compound	space group	case	method	remark	result
Mg3CuAl3Ge2	P-62m, hexagonal	(10-10) facet, d_slab = 11.6 Å	r2SCAN	-	average distance from each atom to its closest neighbor 2.606 Å; slab thickness d between the centres of the outermost atoms 10.12 Å; minimum nearest-neighbour distance 2.550 Å
TlAsSe3	P2_1, monoclinic	(100) facet, d_slab = 14.3 Å	r2SCAN	-	ionization potential 4.87 eV
RbCrVCl6	-	film, in (11-20) orientation,, roughly 9 angstroms thick	r2SCAN	-	net magnetic moment μ 0.67 Bohr magnetons per atom
Fr2HgF2Cl2	I4/mmm	(100) surface, 12.4 Å film	PBEsol	-	specific surface energy 0.19 J/m2
Y2IrRh	P4/mmm, tetragonal	Fe-for-Rh substitution (Fe_Rh), 1 in every 8 substituted	PBEsol	-	substitution energy 2.06 eV
Ca2Ru2O7	I4_1/amd, tetragonal	Se-for-O substitution (Se_O) (next to 4 Ca), 1 in every 28 substituted	r2SCAN	-	average DOS within approximately ±0.4 eV of the Fermi level 0.547 states/eV per atom
RuAsTe	P2_1/c, monoclinic	-	LDA	doubtful: it includes the strain energy of another functional's geometry	formation energy -0.43 eV/atom
Hf3TiS5Se3	-	neutral Se vacancy (site 3 of 3) in a sheet, 36-atom cell, from the pure elements	r2SCAN	doubtful	ΔEf 2.86 eV